* monoclinic Ga<sub>4</sub>TiO<sub>8</sub> (space group C2/m), nickel atom occupying a gallium lattice site, site 4i at 0.24 0 0.64, in the growth that favours it most: r²SCAN with HSE06 band edges (remark: further charges may be stable) E<sub>f</sub>(q = +1, E<sub>F</sub> = E<sub>VBM</sub>) -0.80 eV
* monoclinic CaAl<sub>2</sub>SiO<sub>6</sub> (space group Cc), manganese atom occupying an aluminum lattice site, site 4a at 0.3 0.4 0.97, in the growth that favours it most: r²SCAN with HSE06 band edges (remark: further charges may be stable) E<sub>f</sub>(q = +4, E<sub>F</sub> = E<sub>VBM</sub>) -2.49 eV, E<sub>f</sub>(q = +3, E<sub>F</sub> = E<sub>VBM</sub>) -3.19 eV, E<sub>f</sub>(q = +2, E<sub>F</sub> = E<sub>VBM</sub>) -3.33 eV, E<sub>f</sub>(q = +1, E<sub>F</sub> = E<sub>VBM</sub>) -1.79 eV, E<sub>f</sub>(q = 0, E<sub>F</sub> = E<sub>VBM</sub>) 1.31 eV
* orthorhombic BaGaF<sub>5</sub> (space group P2<sub>1</sub>2<sub>1</sub>2<sub>1</sub>), praseodymium atom occupying a barium lattice site, in the growth that favours it most: r²SCAN with HSE06 band edges E<sub>f</sub>(q = +1, E<sub>F</sub> = E<sub>VBM</sub>) -4.88 eV, E<sub>f</sub>(q = 0, E<sub>F</sub> = E<sub>VBM</sub>) 2.89 eV, E<sub>f</sub>(q = -1, E<sub>F</sub> = E<sub>VBM</sub>) 9.58 eV
* monoclinic CuNbO<sub>3</sub> (space group P2<sub>1</sub>/c), oxygen monovacancy, site 4e at 0.25 0.62 0.01, in the growth that favours it most: r²SCAN with HSE06 band edges (remark: further charges may be stable) E<sub>f</sub>(q = +2, E<sub>F</sub> = E<sub>VBM</sub>) 0.29 eV
* Sr2Zn2O2SeS (space group P3m1), Sr vacancy, site 1b at 1/3 2/3 0.49, in the growth that favours it most: r²SCAN with HSE06 band edges E<sub>f</sub>(q = +2, E<sub>F</sub> = E<sub>VBM</sub>) 2.75 eV
* rhombohedral calcium carbodiimide (space group R-3m), calcium self-interstitial, in the growth that favours it most: r²SCAN with HSE06 band edges (remark: further charges may be stable) E<sub>f</sub>(q = +1, E<sub>F</sub> = E<sub>VBM</sub>) -0.29 eV
* orthorhombic lithium orthogermanate (space group Cmcm), antimony atom occupying a germanium lattice site, in the growth that favours it most: r²SCAN with HSE06 band edges E<sub>f</sub>(q = +1, E<sub>F</sub> = E<sub>VBM</sub>) -2.13 eV, E<sub>f</sub>(q = 0, E<sub>F</sub> = E<sub>VBM</sub>) 1.63 eV, E<sub>f</sub>(q = -1, E<sub>F</sub> = E<sub>VBM</sub>) 6.28 eV
* orthorhombic C<sub>6</sub>H<sub>4</sub>Ag<sub>2</sub>N<sub>8</sub> (space group Pna2<sub>1</sub>), oxygen atom occupying a nitrogen lattice site, site 4a at 0.15 0.28 0.47, in equilibrium with the phases into which the crystal would decompose: r²SCAN+rVV10 with HSE06 band edges E<sub>f</sub>(q = +1, E<sub>F</sub> = E<sub>VBM</sub>) 0.02 eV
* M-type terbium orthotantalate, tungsten atom occupying a tantalum lattice site, in the growth that favours it most: r²SCAN with HSE06 band edges (remark: further charges may be stable) E<sub>f</sub>(q = +1, E<sub>F</sub> = E<sub>VBM</sub>) -3.59 eV, E<sub>f</sub>(q = 0, E<sub>F</sub> = E<sub>VBM</sub>) 0.43 eV, E<sub>f</sub>(q = -1, E<sub>F</sub> = E<sub>VBM</sub>) 5.14 eV, E<sub>f</sub>(q = -2, E<sub>F</sub> = E<sub>VBM</sub>) 10.67 eV
* monoclinic lanthanum orthoantimonate (space group P2<sub>1</sub>/c), silicon atom occupying an antimony lattice site, in the growth that favours it most: r²SCAN with HSE06 band edges (remark: further charges may be stable) E<sub>f</sub>(q = +1, E<sub>F</sub> = E<sub>VBM</sub>) 0.91 eV
* CdSO₄·H₂O (space group P2₁/c), Ag_Cd center, in the growth regime where the defect forms most readily: r²SCAN with HSE06 band edges E<sub>f</sub>(q = +1, E<sub>F</sub> = E<sub>VBM</sub>) -0.15 eV
* monoclinic CaTe<sub>2</sub>O<sub>5</sub> (space group P2<sub>1</sub>/c), carbon atom occupying an oxygen lattice site, site 4e at 0.48 0.61 0.09, in the growth that favours it most: r²SCAN with HSE06 band edges (remark: further charges may be stable) E<sub>f</sub>(q = +3, E<sub>F</sub> = E<sub>VBM</sub>) -1.27 eV, E<sub>f</sub>(q = +2, E<sub>F</sub> = E<sub>VBM</sub>) 0.18 eV
* tetragonal KNaLaNbO<sub>5</sub> (space group P4/nmm), sodium monovacancy, in the growth that favours it most: r²SCAN with HSE06 band edges E<sub>f</sub>(q = +2, E<sub>F</sub> = E<sub>VBM</sub>) 0.15 eV
* monoclinic Rb<sub>2</sub>Bi<sub>2</sub>(SeO<sub>3</sub>)<sub>3</sub>F<sub>2</sub> (space group Cm), lead atom occupying a bismuth lattice site, site 2a at 0.71 0 0.18, in the growth that favours it most: r²SCAN with HSE06 band edges E<sub>f</sub>(q = +1, E<sub>F</sub> = E<sub>VBM</sub>) -0.35 eV, E<sub>f</sub>(q = 0, E<sub>F</sub> = E<sub>VBM</sub>) 0.58 eV
* trigonal caesium hexafluorozirconate (space group P-3m1), chromium atom occupying a zirconium lattice site, in the growth that favours it most: r²SCAN with HSE06 band edges E<sub>f</sub>(q = 0, E<sub>F</sub> = E<sub>VBM</sub>) 0.08 eV
* orthorhombic potassium triniobate (space group Cmcm), tungsten atom occupying a niobium lattice site, site 8f at 0 0.37 0.06, in the growth that favours it most: r²SCAN with HSE06 band edges (remark: further charges may be stable) E<sub>f</sub>(q = +1, E<sub>F</sub> = E<sub>VBM</sub>) -3.42 eV
* HfO2 (space group Pca21), Ru on Hf's site, in the growth that favours it most: r²SCAN with HSE06 band edges E<sub>f</sub>(q = +2, E<sub>F</sub> = E<sub>VBM</sub>) -1.65 eV, E<sub>f</sub>(q = +1, E<sub>F</sub> = E<sub>VBM</sub>) -0.65 eV, E<sub>f</sub>(q = 0, E<sub>F</sub> = E<sub>VBM</sub>) 1.52 eV, E<sub>f</sub>(q = -1, E<sub>F</sub> = E<sub>VBM</sub>) 4.39 eV, E<sub>f</sub>(q = -2, E<sub>F</sub> = E<sub>VBM</sub>) 8.29 eV, E<sub>f</sub>(q = -3, E<sub>F</sub> = E<sub>VBM</sub>) 13.09 eV
* tetragonal yttrium orthoniobate, chlorine atom occupying an oxygen lattice site, in the growth that favours it most: r²SCAN with HSE06 band edges E<sub>f</sub>(q = +1, E<sub>F</sub> = E<sub>VBM</sub>) -1.72 eV
* Al6C3N2 (space group R-3m), C on N's site, in the growth that favours it most: r²SCAN with HSE06 band edges (remark: further charges may be stable) E<sub>f</sub>(q = -1, E<sub>F</sub> = E<sub>VBM</sub>) 0.27 eV
* monoclinic CuMgInTe<sub>3</sub> (space group Cm), manganese atom occupying a magnesium lattice site, in the growth that favours it most: r²SCAN+rVV10 with HSE06 band edges E<sub>f</sub>(q = +1, E<sub>F</sub> = E<sub>VBM</sub>) 0.48 eV, E<sub>f</sub>(q = 0, E<sub>F</sub> = E<sub>VBM</sub>) 0.03 eV
* rhombohedral ordered GeTe<sub>0.25</sub>Se<sub>0.75</sub> (space group R3m), selenium-on-germanium antisite defect, site 9b at 0.16 0.84 0.33, in the growth that favours it most: r²SCAN+rVV10 with HSE06 band edges (remark: further charges may be stable) E<sub>f</sub>(q = 0, E<sub>F</sub> = E<sub>VBM</sub>) 1.55 eV, E<sub>f</sub>(q = -2, E<sub>F</sub> = E<sub>VBM</sub>) 1.61 eV
* double perovskite Ba<sub>2</sub>YSbO<sub>6</sub>, yttrium-on-barium antisite defect, in the growth that favours it most: r²SCAN with HSE06 band edges (remark: further charges may be stable) E<sub>f</sub>(q = +1, E<sub>F</sub> = E<sub>VBM</sub>) -1.00 eV, E<sub>f</sub>(q = -1, E<sub>F</sub> = E<sub>VBM</sub>) 7.46 eV, E<sub>f</sub>(q = -2, E<sub>F</sub> = E<sub>VBM</sub>) 12.60 eV, E<sub>f</sub>(q = -3, E<sub>F</sub> = E<sub>VBM</sub>) 16.50 eV
* cubic Sr<sub>6</sub>ZrO<sub>8</sub> (space group Fm-3m), nitrogen atom occupying an oxygen lattice site, site 24e at 0.21 0 0, in the growth that favours it most: r²SCAN with HSE06 band edges (remark: further charges may be stable) E<sub>f</sub>(q = +2, E<sub>F</sub> = E<sub>VBM</sub>) 0.14 eV, E<sub>f</sub>(q = +1, E<sub>F</sub> = E<sub>VBM</sub>) 0.56 eV
* monoclinic Sr<sub>2</sub>In<sub>2</sub>O<sub>5</sub> (space group C2/m), manganese atom occupying an indium lattice site, in the growth that favours it most: r²SCAN with HSE06 band edges (remark: further charges may be stable) E<sub>f</sub>(q = +1, E<sub>F</sub> = E<sub>VBM</sub>) -0.87 eV, E<sub>f</sub>(q = 0, E<sub>F</sub> = E<sub>VBM</sub>) 0.96 eV